Relaxed structures from a DFT study of interstitial H in amorphous In-W oxide (In:W = 5:1)

They can include metastable forms and reference structures, such as a clean host or a free molecule. Learned potentials proposed many of the starting structures, and made any amorphous part.

A periodic cell (HIn50O105W10, charge +1), relaxed in HSE06:
166
Lattice="13.1715 0 0 0 13.1715 0 0 0 13.1715" pbc="T T T"
O 9.271 1.018 -0.001
W 6.575 10.033 0.123
O 8.183 10.962 0.066
In 8.214 2.776 0.19
In 1.791 10.549 0.251
In 1.573 0.65 0.499
O 2.465 3.087 0.605
O 9.662 4.179 0.561
In 11.785 9.4 0.565
O 6.586 0.48 0.744
O 3.297 12.464 0.778
O 12.801 1.632 0.871
O 12.266 4.843 0.962
In 0.509 6.284 0.969
O 3.982 6.811 1.115
In 6.216 7.057 1.088
O 5.638 10.913 1.347
In 8.604 12.67 1.278
O 7.378 8.782 1.532
O 4.518 1.805 1.569
O 6.912 3.135 1.744
O 13.064 10.772 1.669
O 10.098 6.826 1.776
O 12.995 8.05 1.845
O 2.553 9.985 2.075
O 10.398 13.092 2.32
W 6.132 1.37 2.4
In 10.415 4.87 2.417
O 1.554 0.987 2.55
O 1.847 5.785 2.507
O 10.598 9.711 2.517
W 12.649 2.097 2.595
In 3.943 11.501 2.563
In 2.876 2.656 2.653
O 5.708 5.868 2.69
O 11.096 2.891 2.829
W 3.692 6.059 2.803
O 7.925 1.065 2.857
O 8.018 11.49 2.912
In 11.648 11.634 2.929
O 0.706 3.332 3.164
In 11.344 7.793 3.243
In 8.578 9.51 3.208
O 5.485 13.029 3.249
In 0.9 9.648 3.269
In 6.738 4.335 3.576
O 3.743 4.356 3.567
O 12.478 0.805 3.801
O 8.642 5.067 3.773
O 11.741 5.811 3.761
O 5.739 2.45 3.91
O 3.729 7.237 4.003
In 9.551 0.55 4.108
In 0.448 5.168 4.192
O 9.391 7.662 4.233
O 4.816 10.353 4.207
O 0.2 11.487 4.292
O 3.029 12.06 4.409
In 6.628 11.687 4.505
In 1.386 0.117 4.561
O 3.182 1.979 4.603
O 12.552 8.899 4.694
O 1.098 7.041 4.752
O 10.63 11.885 4.881
O 2.214 9.525 5.109
O 7.909 10.078 5.185
W 9.094 6.234 5.389
O 8.001 13.131 5.537
W 4.481 2.857 5.562
O 5.651 4.218 5.553
W 3.584 10.537 5.606
O 10.158 1.758 5.678
In 12.114 10.7 5.846
O 10.129 4.876 5.908
O 0.206 4.326 6.048
O 7.405 6.021 5.951
O 0.718 1.259 6.154
W 0.55 7.862 6.253
In 9.064 11.478 6.304
O 5.427 11.556 6.305
O 5.228 1.552 6.443
In 11.835 0.948 6.652
O 9.559 7.247 6.807
O 4.257 9.228 6.811
O 3.323 3.433 6.89
O 12.413 6.884 6.872
O 2.861 11.643 6.95
O 0.288 9.566 7.019
In 8.594 1.402 7.12
In 1.202 2.974 7.247
In 11.726 4.793 7.205
O 1.889 7.435 7.309
O 10.523 10.266 7.264
O 12.615 12.214 7.319
In 4.972 13.028 7.671
O 10.022 13.129 7.713
In 6.653 6.086 7.85
In 5.997 9.92 7.755
O 12.171 2.682 7.939
In 9.102 8.873 7.96
O 7.921 10.737 8.018
O 4.638 6.173 8.065
O 7.132 8.122 8.223
In 1.125 11.115 8.186
O 6.908 0.604 8.258
O 8.392 2.948 8.522
In 3.504 7.93 8.5
O 1.72 4.485 8.809
In 3.776 4.463 8.819
In 11.096 11.696 8.83
O 10.748 5.33 8.896
O 3.766 1.049 8.992
O 5.449 11.552 9.139
O 2.383 9.848 9.303
O 1.302 2.049 9.395
O 5.056 8.934 9.548
H 1.566 2.967 9.641
In 7.477 12.129 9.566
O 1.374 12.706 9.58
O 5.507 3.734 9.651
O 7.578 5.842 9.726
O 12.704 10.622 9.703
In 6.837 2.164 9.763
O 9.869 8.645 9.82
In 9.259 4.272 9.929
In 12.332 2.252 9.983
In 11.019 7.012 10.184
O 2.54 7.172 10.213
W 2.589 0.573 10.258
O 13.008 7.145 10.268
O 9.462 11.693 10.285
In 6.651 7.828 10.422
O 11.707 0.22 10.451
In 1.14 5.508 10.601
In 1.074 8.782 10.604
In 4.123 10.478 10.567
O 7.671 0.576 10.833
O 10.468 2.676 10.943
O 12.968 3.923 11.101
O 3.051 4.003 11.071
O 5.136 6.569 11.131
O 3.567 12.473 11.087
In 9.75 0.58 11.239
O 7.722 3.405 11.399
In 6.318 4.932 11.352
O 10.194 5.574 11.463
In 12.566 11.633 11.52
O 7.566 9.208 11.597
In 9.527 9.934 11.558
O 2.174 1.532 11.781
O 4.73 1.699 11.849
O 2.938 9.418 12.004
O 5.704 11.154 11.966
In 3.531 7.368 12.191
O 0.227 9.613 12.303
W 3.706 3.095 12.446
In 11.383 4.043 12.454
O 1.681 6.35 12.512
O 10.512 8.264 12.464
O 1.014 12.276 12.507
O 10.944 11.068 12.635
O 7.388 6.175 12.839
In 4.977 12.961 12.798
O 4.965 4.216 12.946
O 5.479 8.587 12.941
In 9.376 6.603 13.096

A periodic cell (HIn50O105W10, charge +1), relaxed in r2SCAN:
166
Lattice="13.1715 0 0 0 13.1715 0 0 0 13.1715" pbc="T T T"
W 6.575 10.038 0.113
O 8.197 10.955 0.066
In 8.169 2.775 0.172
In 1.805 10.564 0.238
In 1.59 0.658 0.474
O 2.435 3.188 0.618
O 9.637 4.159 0.602
In 11.784 9.393 0.585
O 6.556 0.476 0.696
O 3.314 12.435 0.72
O 12.779 1.647 0.842
O 12.282 4.873 0.988
In 0.569 6.288 0.965
In 6.263 7.05 1.232
O 4.003 6.857 1.279
In 8.616 12.678 1.268
O 5.69 10.912 1.379
O 4.471 1.846 1.463
O 7.429 8.768 1.566
O 6.867 3.17 1.728
O 13.09 10.78 1.671
O 10.098 6.845 1.786
O 13.022 8.043 1.859
O 2.594 9.953 2.047
W 6.099 1.396 2.339
O 10.423 13.138 2.301
In 10.413 4.879 2.437
O 1.545 0.977 2.522
O 1.871 5.746 2.532
O 10.62 9.729 2.525
In 3.957 11.522 2.514
W 12.623 2.086 2.582
In 2.85 2.667 2.647
O 7.899 1.083 2.814
O 11.061 2.88 2.84
O 5.701 5.846 2.82
W 3.697 6.035 2.945
O 8.068 11.515 2.929
In 11.679 11.673 2.934
O 0.681 3.326 3.153
In 8.593 9.509 3.238
O 5.453 13.049 3.207
In 11.353 7.797 3.262
In 0.923 9.649 3.26
In 6.767 4.289 3.646
O 3.705 4.32 3.724
O 12.482 0.796 3.812
O 8.665 5.05 3.779
O 11.692 5.807 3.839
O 5.655 2.449 3.856
In 9.549 0.592 4.092
In 0.418 5.133 4.23
O 3.688 7.195 4.175
O 4.833 10.361 4.155
O 9.402 7.667 4.261
O 0.237 11.506 4.303
O 3.032 12.071 4.383
In 6.635 11.735 4.475
In 1.407 0.178 4.58
O 3.104 1.945 4.601
O 1.038 7.06 4.672
O 12.542 8.926 4.699
O 10.643 11.934 4.885
O 2.218 9.524 5.097
O 7.892 10.098 5.214
W 9.137 6.205 5.415
O 7.991 0.002 5.519
W 3.599 10.574 5.549
W 4.415 2.875 5.555
O 5.687 4.169 5.589
O 10.148 1.795 5.683
In 12.126 10.73 5.847
O 10.131 4.815 5.961
O 7.441 5.997 5.974
O 0.216 4.288 6.086
O 0.715 1.266 6.208
W 0.552 7.873 6.211
In 9.071 11.517 6.307
O 5.437 11.584 6.257
O 5.162 1.52 6.373
In 11.824 0.964 6.667
O 4.334 9.235 6.72
O 9.634 7.211 6.837
O 3.301 3.454 6.91
O 12.443 6.881 6.883
O 0.296 9.563 7.017
O 2.896 11.652 6.952
In 8.572 1.449 7.124
O 1.949 7.428 7.215
O 10.532 10.266 7.248
In 11.747 4.792 7.257
In 1.182 2.956 7.399
O 12.616 12.219 7.359
In 4.923 13.037 7.645
In 6.064 9.941 7.673
O 9.994 13.138 7.727
In 6.667 5.977 7.884
In 9.122 8.854 7.946
O 12.13 2.685 7.987
O 4.647 6.188 8.001
O 7.959 10.749 8.03
O 6.873 0.651 8.244
O 7.14 8.093 8.178
In 1.137 11.102 8.18
In 3.623 8.013 8.334
O 8.337 3.01 8.524
In 3.699 4.54 8.85
O 1.629 4.569 8.789
In 11.088 11.678 8.843
O 3.754 1.101 8.935
O 10.774 5.354 8.952
H 1.804 6.77 9.061
O 5.453 11.56 9.082
O 2.389 9.749 9.245
O 1.247 1.874 9.39
O 5.07 8.992 9.517
In 7.459 12.166 9.542
O 5.522 3.863 9.572
O 12.7 10.528 9.705
O 1.475 12.488 9.704
In 6.76 2.2 9.779
O 7.588 5.889 9.788
O 2.408 6.973 9.805
O 9.895 8.664 9.819
In 12.373 2.194 10.019
In 9.268 4.27 9.953
W 2.497 0.682 10.16
In 11.037 7.03 10.281
O 9.435 11.7 10.298
O 11.702 0.161 10.438
O 13.053 7.039 10.396
In 6.635 7.854 10.366
In 4.073 10.561 10.496
In 1.048 8.764 10.606
In 1.128 5.283 10.752
O 7.616 0.594 10.85
O 10.46 2.643 10.939
O 3.651 12.569 11.036
O 3.058 4.048 11.084
O 5.035 6.621 11.079
In 9.727 0.57 11.225
O 12.984 3.771 11.271
O 7.686 3.436 11.396
In 6.281 4.991 11.373
O 10.192 5.537 11.511
In 12.569 11.601 11.508
O 7.584 9.127 11.643
In 9.522 9.929 11.561
O 2.304 1.532 11.829
O 4.876 1.86 11.836
O 2.907 9.358 11.918
O 5.7 11.096 11.959
O 0.227 9.596 12.323
In 3.652 7.429 12.407
O 10.543 8.23 12.434
W 3.727 3.143 12.487
In 11.346 3.975 12.527
O 1.781 6.42 12.482
O 0.988 12.277 12.519
O 10.937 11.06 12.652
In 4.96 13.022 12.664
O 7.348 6.144 12.911
O 4.925 4.353 12.993
O 5.47 8.548 13.037
In 9.345 6.61 13.108
O 9.273 1.033 13.166

A periodic cell (HIn50O105W10, charge +1), relaxed in HSE06:
166
Lattice="13.1715 0 0 0 13.1715 0 0 0 13.1715" pbc="T T T"
W 6.569 10.047 0.125
O 8.176 10.961 0.078
In 8.188 2.791 0.171
In 1.788 10.563 0.244
In 1.588 0.66 0.475
O 2.454 3.13 0.611
O 9.663 4.155 0.593
In 11.782 9.389 0.569
O 6.527 0.45 0.721
O 3.3 12.445 0.752
O 12.796 1.65 0.855
O 12.292 4.914 0.931
In 0.584 6.303 0.958
In 6.286 7.058 1.231
O 4.034 6.867 1.279
In 8.591 12.681 1.279
O 5.664 10.881 1.388
O 4.489 1.835 1.527
O 7.424 8.778 1.573
O 6.89 3.138 1.726
O 13.058 10.764 1.674
O 10.076 6.829 1.783
O 13.011 8.044 1.836
O 2.562 9.978 2.053
O 10.396 13.109 2.312
W 6.105 1.371 2.357
In 10.414 4.88 2.429
O 1.54 0.986 2.529
O 1.893 5.779 2.514
O 10.606 9.71 2.524
In 3.945 11.517 2.538
W 12.658 2.093 2.584
In 2.863 2.651 2.654
O 7.901 1.071 2.831
O 11.116 2.908 2.821
O 5.715 5.833 2.79
W 3.713 6.03 2.931
O 8.041 11.512 2.929
In 11.65 11.651 2.924
O 0.709 3.337 3.153
In 11.352 7.788 3.235
In 8.588 9.523 3.229
O 5.459 13.041 3.228
In 0.901 9.665 3.256
In 6.774 4.281 3.618
O 3.715 4.318 3.677
O 12.479 0.805 3.796
O 8.662 5.05 3.793
O 11.737 5.808 3.772
O 5.7 2.44 3.874
In 9.535 0.558 4.1
In 0.424 5.125 4.236
O 3.725 7.161 4.173
O 4.82 10.385 4.179
O 9.409 7.655 4.254
O 0.207 11.504 4.291
O 3.009 12.066 4.396
In 6.62 11.717 4.49
In 1.385 0.16 4.578
O 3.144 1.948 4.6
O 1.057 7.028 4.706
O 12.556 8.909 4.686
O 10.627 11.894 4.87
O 2.225 9.512 5.08
O 7.889 10.097 5.195
W 9.121 6.227 5.412
W 4.439 2.875 5.548
O 7.996 13.151 5.533
O 5.669 4.188 5.554
W 3.57 10.567 5.569
O 10.155 1.764 5.675
In 12.118 10.727 5.841
O 10.162 4.878 5.935
O 7.434 5.994 5.975
O 0.211 4.294 6.094
O 0.709 1.28 6.184
W 0.544 7.871 6.206
In 9.066 11.497 6.294
O 5.406 11.601 6.282
O 5.194 1.556 6.4
In 11.835 0.969 6.673
O 4.337 9.243 6.732
O 9.573 7.244 6.828
O 3.313 3.451 6.893
O 12.443 6.887 6.879
O 2.829 11.589 6.944
O 0.279 9.564 6.995
In 8.6 1.442 7.122
O 1.928 7.465 7.229
O 10.521 10.275 7.249
In 11.747 4.791 7.255
O 12.608 12.22 7.34
In 1.191 2.959 7.387
In 6.043 9.973 7.704
In 4.989 13.068 7.662
O 10.006 13.145 7.724
In 6.674 6.08 7.868
O 12.139 2.685 7.987
O 4.657 6.195 8.031
In 9.121 8.876 7.97
O 7.952 10.763 8.016
O 6.91 0.666 8.245
O 7.134 8.147 8.213
In 1.094 11.067 8.209
In 3.614 8.018 8.333
O 8.376 3.005 8.52
O 1.667 4.55 8.785
In 3.727 4.517 8.822
In 11.078 11.698 8.832
O 3.743 1.048 8.93
O 10.769 5.36 8.938
H 1.804 6.773 9.05
O 5.484 11.58 9.107
O 2.362 9.742 9.285
O 1.248 1.849 9.37
O 5.044 9.003 9.524
In 7.494 12.182 9.534
O 5.487 3.808 9.64
O 12.652 10.572 9.698
O 1.465 12.476 9.707
In 6.813 2.223 9.768
O 7.551 5.9 9.771
O 2.404 6.97 9.794
O 9.909 8.65 9.822
In 9.275 4.28 9.948
In 12.379 2.199 10.014
W 2.482 0.662 10.147
In 11.053 7.025 10.264
O 9.441 11.699 10.296
O 13.059 7.028 10.404
In 6.609 7.873 10.395
O 11.698 0.186 10.461
In 4.064 10.566 10.508
In 1.146 5.277 10.738
In 1.099 8.707 10.663
O 7.664 0.619 10.814
O 10.472 2.664 10.94
O 3.626 12.553 11.048
O 3.032 4.031 11.086
O 5.043 6.631 11.105
In 9.743 0.591 11.236
O 12.981 3.788 11.235
O 7.701 3.46 11.398
In 6.281 4.995 11.368
O 10.191 5.554 11.494
In 12.566 11.605 11.502
O 7.577 9.16 11.629
In 9.522 9.923 11.551
O 2.278 1.509 11.805
O 4.837 1.823 11.873
O 2.918 9.351 11.947
O 5.675 11.096 11.988
O 0.234 9.599 12.31
In 3.67 7.431 12.433
O 10.528 8.235 12.444
W 3.715 3.129 12.467
In 11.358 4.007 12.5
O 1.785 6.449 12.467
O 10.942 11.036 12.629
O 0.955 12.268 12.561
In 4.926 13.002 12.69
O 7.359 6.151 12.91
O 4.912 4.326 12.965
O 5.5 8.545 13.03
In 9.354 6.606 13.101
O 9.236 1.025 13.164

A periodic cell (HIn50O105W10, charge -1), relaxed in r2SCAN:
166
Lattice="13.1715 0 0 0 13.1715 0 0 0 13.1715" pbc="T T T"
O 5.326 8.611 0.057
In 8.197 2.836 0.165
W 6.503 10.034 0.225
In 1.823 10.591 0.237
O 8.152 10.987 0.152
In 1.573 0.687 0.469
O 9.686 4.207 0.506
O 2.45 3.164 0.592
In 11.793 9.434 0.565
O 6.542 0.492 0.714
O 3.277 12.476 0.757
O 12.767 1.623 0.851
O 12.286 4.871 0.954
In 0.566 6.295 0.95
In 6.261 7.02 1.15
O 3.974 6.709 1.157
In 8.631 12.705 1.267
O 4.475 1.851 1.542
O 5.667 11.014 1.478
O 7.37 8.783 1.64
O 6.881 3.178 1.72
O 10.16 6.87 1.713
O 13.093 10.794 1.672
O 13.043 8.064 1.849
O 2.585 9.989 2.068
W 6.116 1.407 2.345
O 10.452 13.156 2.3
In 10.45 4.898 2.356
O 1.534 0.98 2.531
O 1.847 5.717 2.533
O 10.62 9.748 2.516
W 12.6 2.072 2.586
In 2.826 2.695 2.643
In 3.926 11.559 2.565
O 7.927 1.105 2.815
O 11.052 2.895 2.82
O 5.717 5.861 2.781
W 3.696 6.039 2.854
In 11.68 11.669 2.936
O 8.123 11.577 2.983
O 0.659 3.321 3.128
In 11.368 7.811 3.227
In 8.597 9.537 3.231
In 0.923 9.644 3.263
O 5.47 13.089 3.265
In 6.771 4.331 3.648
O 3.729 4.336 3.686
O 8.685 5.067 3.678
O 12.47 0.805 3.847
O 11.714 5.817 3.795
O 5.729 2.487 3.889
O 3.705 7.29 3.999
In 9.514 0.512 4.096
In 0.442 5.154 4.199
O 9.422 7.676 4.199
O 4.806 10.341 4.198
O 0.221 11.496 4.308
O 3.032 12.062 4.427
In 6.607 11.714 4.483
In 1.41 0.157 4.573
O 3.142 1.94 4.572
O 1.118 7.049 4.702
O 12.554 8.9 4.69
O 10.62 11.88 4.887
O 2.186 9.511 5.123
O 7.857 10.078 5.187
W 9.146 6.205 5.334
W 4.454 2.833 5.545
O 7.971 13.132 5.543
O 5.673 4.177 5.643
W 3.589 10.517 5.608
O 10.145 1.745 5.662
O 7.429 5.977 5.83
O 10.123 4.796 5.875
In 12.116 10.69 5.85
O 0.223 4.226 6.012
O 0.741 1.242 6.197
W 0.593 7.848 6.236
O 5.439 11.534 6.296
In 9.037 11.453 6.32
O 5.187 1.467 6.359
In 11.84 0.937 6.622
O 12.472 6.812 6.816
O 9.575 7.195 6.769
O 4.258 9.199 6.792
O 3.316 3.384 6.894
O 0.271 9.536 7.036
O 2.883 11.633 6.979
In 8.565 1.41 7.104
In 11.746 4.733 7.159
O 1.944 7.434 7.293
O 10.515 10.26 7.266
O 12.612 12.207 7.33
In 1.194 2.94 7.376
In 6.636 6.009 7.748
In 6.051 9.881 7.691
In 4.911 12.998 7.664
O 9.966 13.11 7.723
O 12.14 2.647 7.934
O 4.624 6.143 8.02
O 7.147 8.059 8.012
O 7.958 10.694 8.047
In 9.22 8.784 8.05
O 6.863 0.619 8.24
In 1.118 11.064 8.21
O 8.351 2.949 8.495
In 3.569 7.92 8.531
O 1.663 4.581 8.717
H 11.2 8.254 8.681
In 3.715 4.453 8.811
In 11.087 11.717 8.84
O 3.739 1.075 8.919
O 10.81 5.246 8.869
O 5.467 11.55 9.118
O 1.256 1.874 9.35
O 2.396 9.762 9.286
O 5.159 8.965 9.529
In 7.485 12.148 9.517
O 5.487 3.772 9.623
O 7.603 5.773 9.62
O 12.645 10.564 9.696
O 1.421 12.494 9.704
In 6.787 2.171 9.767
In 9.271 4.271 9.881
In 12.395 2.239 9.986
In 11.014 7.078 10.014
O 9.094 8.385 10.075
W 2.481 0.66 10.153
O 2.615 7.105 10.224
In 6.924 7.89 10.279
O 9.435 11.659 10.31
O 11.696 0.192 10.424
O 13.01 7.052 10.534
In 4.124 10.529 10.528
In 1.184 5.427 10.625
In 1.114 8.693 10.657
O 7.657 0.577 10.831
O 10.482 2.678 10.908
O 3.053 4.038 11.029
O 3.623 12.563 11.03
O 5.315 6.737 11.138
In 9.75 0.599 11.229
O 13.034 3.848 11.172
In 6.336 4.995 11.303
O 7.714 3.426 11.367
O 10.225 5.634 11.387
In 12.557 11.603 11.506
In 9.383 9.972 11.669
O 2.263 1.541 11.797
O 4.84 1.823 11.857
O 7.419 9.168 11.853
O 2.94 9.421 11.973
O 5.631 11.114 12.053
In 3.635 7.385 12.2
O 0.238 9.631 12.31
W 3.717 3.155 12.435
In 11.395 4.094 12.406
O 10.515 8.352 12.441
O 1.804 6.324 12.542
O 0.966 12.299 12.528
O 10.911 11.124 12.663
In 4.923 13.01 12.703
O 4.948 4.335 12.919
O 7.429 6.098 12.919
In 9.406 6.66 13.023
O 9.264 1.068 13.162

A periodic cell (HIn50O105W10, charge -1), relaxed in HSE06:
166
Lattice="13.1715 0 0 0 13.1715 0 0 0 13.1715" pbc="T T T"
O 5.364 8.61 0.048
In 8.214 2.841 0.164
W 6.5 10.051 0.228
In 1.81 10.577 0.238
O 8.138 10.995 0.167
In 1.576 0.678 0.467
O 9.704 4.201 0.501
O 2.485 3.131 0.581
In 11.789 9.438 0.56
O 6.523 0.473 0.738
O 3.266 12.481 0.785
O 12.791 1.631 0.857
O 12.284 4.91 0.905
In 0.566 6.312 0.945
O 3.99 6.713 1.124
In 6.293 7.039 1.143
In 8.607 12.708 1.284
O 5.638 10.989 1.479
O 4.492 1.832 1.599
O 7.375 8.8 1.635
O 6.899 3.146 1.712
O 10.129 6.848 1.724
O 13.058 10.783 1.681
O 13.022 8.068 1.833
O 2.548 10.008 2.073
O 10.418 13.121 2.318
W 6.122 1.38 2.364
In 10.452 4.895 2.355
O 1.536 0.993 2.533
O 1.854 5.76 2.517
O 10.604 9.728 2.53
W 12.642 2.083 2.583
In 2.845 2.683 2.644
In 3.913 11.546 2.584
O 5.73 5.858 2.733
O 7.926 1.096 2.838
O 11.109 2.915 2.8
W 3.704 6.047 2.813
In 11.647 11.646 2.938
O 8.09 11.571 2.989
O 0.694 3.332 3.125
In 11.36 7.798 3.212
In 8.588 9.547 3.228
In 0.895 9.656 3.26
O 5.479 13.079 3.285
O 3.738 4.349 3.608
In 6.769 4.325 3.6
O 8.676 5.062 3.705
O 11.767 5.815 3.73
O 12.475 0.809 3.815
O 5.765 2.482 3.9
O 3.746 7.275 3.966
In 9.499 0.481 4.111
In 0.462 5.152 4.198
O 9.418 7.66 4.203
O 4.793 10.368 4.221
O 0.186 11.488 4.305
O 3.006 12.059 4.428
In 6.593 11.696 4.503
In 1.382 0.132 4.568
O 3.18 1.96 4.573
O 1.148 7.019 4.742
O 12.566 8.878 4.684
O 10.603 11.842 4.886
O 2.191 9.502 5.105
O 7.853 10.075 5.177
W 9.122 6.222 5.347
W 4.481 2.832 5.545
O 5.639 4.204 5.599
W 3.561 10.512 5.626
O 7.976 13.109 5.564
O 10.155 1.71 5.662
O 10.158 4.858 5.853
O 7.423 5.962 5.866
In 12.101 10.679 5.853
O 0.229 4.23 6.014
O 0.73 1.249 6.172
W 0.591 7.845 6.237
In 9.029 11.43 6.317
O 5.406 11.552 6.322
O 5.234 1.501 6.383
In 11.848 0.935 6.637
O 12.48 6.814 6.819
O 9.526 7.226 6.769
O 4.258 9.211 6.798
O 3.332 3.367 6.892
O 0.257 9.536 7.019
O 2.812 11.58 6.963
In 8.591 1.4 7.108
In 11.757 4.73 7.152
O 1.927 7.469 7.312
O 10.498 10.259 7.277
O 12.598 12.201 7.321
In 1.206 2.938 7.362
In 6.024 9.91 7.727
In 4.98 13.03 7.684
O 9.977 13.113 7.729
In 6.633 6.069 7.761
O 12.155 2.645 7.932
O 4.629 6.146 8.045
O 7.942 10.705 8.041
O 7.128 8.097 8.053
In 9.203 8.797 8.075
In 1.081 11.033 8.234
O 6.899 0.632 8.251
O 8.385 2.946 8.49
In 3.56 7.922 8.539
O 1.692 4.562 8.713
H 11.189 8.252 8.671
In 3.735 4.438 8.794
O 10.809 5.237 8.85
In 11.072 11.725 8.838
O 3.727 1.024 8.912
O 5.492 11.571 9.144
O 1.258 1.853 9.335
O 2.369 9.757 9.321
O 5.129 8.982 9.537
In 7.512 12.159 9.523
O 7.596 5.769 9.61
O 5.475 3.738 9.66
O 12.607 10.598 9.697
O 1.412 12.485 9.703
In 6.837 2.196 9.758
In 9.278 4.28 9.876
In 12.403 2.244 9.981
In 11.031 7.06 9.977
W 2.469 0.641 10.142
O 9.095 8.379 10.088
O 2.633 7.095 10.229
In 6.917 7.913 10.3
O 9.438 11.654 10.312
O 11.693 0.213 10.446
O 13.024 7.046 10.494
In 4.114 10.537 10.543
In 1.193 5.424 10.607
In 1.145 8.653 10.7
O 7.705 0.603 10.801
O 10.495 2.695 10.908
O 3.035 4.024 11.018
O 3.597 12.553 11.04
O 13.03 3.861 11.142
O 5.334 6.747 11.143
In 9.768 0.62 11.242
In 6.346 5.003 11.296
O 7.729 3.447 11.372
O 10.239 5.648 11.372
In 12.553 11.605 11.506
In 9.383 9.972 11.671
O 2.244 1.521 11.778
O 7.401 9.242 11.816
O 4.81 1.793 11.883
O 2.95 9.41 11.994
O 5.604 11.129 12.079
In 3.649 7.379 12.198
O 0.241 9.626 12.304
W 3.711 3.146 12.406
In 11.404 4.115 12.384
O 1.783 6.368 12.524
O 10.486 8.367 12.481
O 10.917 11.108 12.648
O 0.944 12.281 12.562
In 4.893 13.001 12.73
O 4.942 4.315 12.879
O 7.447 6.128 12.902
In 9.428 6.648 13.021
O 9.238 1.057 13.165

A periodic cell (HIn50O105W10, charge -1), relaxed in r2SCAN:
166
Lattice="13.1715 0 0 0 13.1715 0 0 0 13.1715" pbc="T T T"
W 6.618 10.052 0.015
O 8.261 10.955 0.029
In 8.271 2.842 0.147
In 1.858 10.531 0.218
In 1.637 0.703 0.477
O 9.716 4.259 0.515
In 11.889 9.303 0.502
O 2.429 3 0.579
O 6.565 0.439 0.726
O 3.373 12.489 0.724
In 0.465 6.077 0.837
O 12.812 1.61 0.857
In 6.236 7.084 1.093
O 4.051 7.033 1.217
In 8.597 12.678 1.249
O 12.385 4.368 1.302
O 5.627 10.818 1.27
O 4.565 1.94 1.488
O 7.469 8.759 1.458
O 6.962 3.175 1.72
O 10.223 6.763 1.711
O 13.102 10.662 1.66
O 13.016 7.902 1.772
O 2.602 10.008 2.086
W 6.153 1.41 2.342
O 10.404 13.055 2.253
O 1.694 0.973 2.525
W 12.588 2.288 2.491
In 10.408 4.82 2.461
O 1.867 5.804 2.501
O 10.612 9.691 2.482
In 3.963 11.561 2.534
In 2.885 2.702 2.658
O 5.738 5.918 2.718
O 7.951 1.071 2.798
O 10.882 2.772 2.843
W 3.687 6.118 2.816
O 7.96 11.463 2.847
In 11.67 11.613 2.859
O 0.761 3.331 3.238
In 11.372 7.776 3.216
In 8.593 9.505 3.177
O 5.465 13.068 3.212
In 0.944 9.63 3.264
O 3.812 4.375 3.535
In 6.727 4.357 3.587
O 12.498 0.947 3.684
O 8.661 5.043 3.813
O 5.776 2.453 3.903
O 11.68 5.797 3.878
In 9.658 0.698 4.02
O 3.709 7.213 4.108
In 0.453 5.194 4.188
O 9.395 7.647 4.207
O 4.817 10.356 4.18
O 0.208 11.544 4.242
O 3.026 12.077 4.42
In 1.377 0.192 4.488
In 6.641 11.729 4.473
O 3.222 1.994 4.612
O 1.067 7.124 4.648
O 12.534 8.964 4.657
O 10.657 11.986 4.848
O 2.182 9.539 5.125
O 7.941 10.105 5.173
W 9.122 6.236 5.42
O 8.021 0.036 5.458
O 10.165 1.865 5.647
W 4.508 2.871 5.586
O 5.679 4.254 5.576
W 3.594 10.555 5.592
In 12.121 10.778 5.818
O 10.107 4.868 6.038
O 7.426 6.075 5.995
O 0.732 1.318 6.106
O 0.299 4.371 6.077
W 0.562 7.919 6.192
O 5.446 11.568 6.268
In 9.068 11.557 6.268
O 5.298 1.56 6.438
In 11.856 1.018 6.584
O 12.412 6.936 6.794
O 9.621 7.297 6.81
O 4.23 9.239 6.801
O 3.346 3.426 6.921
O 0.262 9.602 7.009
O 2.896 11.666 6.986
In 8.562 1.464 7.065
In 11.814 4.84 7.228
O 10.519 10.333 7.236
O 1.896 7.446 7.251
O 12.648 12.275 7.322
In 1.209 2.973 7.366
O 10.02 0.038 7.644
In 4.969 13.024 7.655
In 5.977 9.895 7.754
O 12.169 2.697 7.922
In 6.579 6.046 7.889
In 9.077 8.918 7.916
O 7.914 10.763 8.005
O 4.548 6.193 8.07
O 7.132 8.126 8.243
In 1.139 11.124 8.175
O 6.931 0.587 8.262
O 8.386 3.004 8.488
In 3.384 7.89 8.625
In 11.072 11.839 8.804
O 3.784 1.05 8.936
O 1.648 4.525 8.868
In 3.714 4.452 8.864
O 11.023 5.319 9.027
O 5.419 11.517 9.098
O 1.263 1.758 9.239
O 2.255 9.724 9.326
O 5.576 3.813 9.504
H 11.064 9.266 9.471
O 4.975 8.931 9.561
O 12.524 10.545 9.647
In 7.415 12.094 9.633
In 6.834 2.179 9.746
O 7.575 5.882 9.733
O 10.218 8.822 9.7
O 1.396 12.412 9.811
In 9.32 4.331 9.877
In 12.377 2.181 9.955
W 2.479 0.635 10.127
O 2.247 7.101 10.315
In 0.633 8.607 10.336
O 9.442 11.756 10.286
O 11.707 0.173 10.41
In 11.49 6.931 10.472
In 6.563 7.842 10.482
In 4.008 10.525 10.53
O 7.606 0.584 10.873
O 10.469 2.69 10.87
In 1.244 5.145 10.919
O 3.192 3.917 11.039
O 5.016 6.525 11.043
O 3.65 12.536 11.019
In 9.73 0.648 11.201
O 13.154 3.463 11.338
In 6.304 4.945 11.318
O 7.712 3.419 11.369
O 10.095 5.604 11.394
O 7.68 9.265 11.41
In 12.661 11.619 11.46
In 9.593 10.025 11.597
O 2.315 1.492 11.738
O 4.925 1.824 11.89
O 5.846 11.186 11.861
O 12.687 6.001 12.068
O 3.155 9.455 12.128
In 3.461 7.366 12.203
O 0.325 9.568 12.209
O 10.516 8.267 12.403
W 3.8 3.109 12.52
In 11.513 4.146 12.461
O 11.06 11.059 12.649
O 0.97 12.271 12.638
In 4.994 12.985 12.643
O 5.663 8.539 12.746
O 2.123 5.864 12.755
O 7.359 6.183 12.8
O 4.97 4.335 13.024
In 9.363 6.597 13.064
O 9.283 1.05 13.158
